First-principles data

optB88-vdW gives MoPd$_{3}$Rh$_{5}$ (space group Imm2) a DOS within ~0.2 eV of E$_{F}$ of 1.030 states/eV per atom.

HSE gives Bi$_{2}$RuCoO$_{6}$ (space group C2/m) a net spin moment of 0.20 Bohr magnetons per atom.

GGA-PBEsol gives Ag$_{5}$Li$_{3}$ (space group P4/mmm) a cell volume per atom of 17.0 Å3/atom.

r²SCAN gives PdHg$_{2}$Zn$_{2}$ (space group R$\bar{3}$m) a computed band-gap energy of 0.00 eV.